Simulation summary

Q: What does LAK give for NiSi (Pmmn) (remark: doubtful: it includes the strain energy of another functional's geometry)?
A: The E_form is -0.29 eV/atom.
Experiment gives NiSi (Pnma) a formation enthalpy of -85.772 kJ/mol.

Q: What does r2SCAN give for SnGe8Si3 (P3m1, trigonal)?
A: The E_form is 0.06 eV/atom.

Q: What does PBEsol give for LaPd4Al (Cmmm, orthorhombic)?
A: The E_form is -0.85 eV/atom.

Q: What does HSE06 give for lithium aluminum disulfide (I-42d, tetragonal)?
A: The E_form is -1.41 eV/atom.

Task: estimate the r2SCAN result for HgScAlSe2Te2 (C2, monoclinic).
Answer: E_form -0.84 eV/atom

Q: What does r2SCAN give for Sc5AlN6 (P4/mmm, tetragonal)?
A: The E_form is -2.03 eV/atom.

Q: What does PET-MAD-S 1.6+D3(BJ) (machine-learned potential) give for RaSnF6 (R-3, rhombohedral)?
A: The E_form is -3.44 eV/atom.

Q: What does PBEsol give for Sc3BiO7 (Cmcm, orthorhombic)?
A: The E_form is -2.67 eV/atom.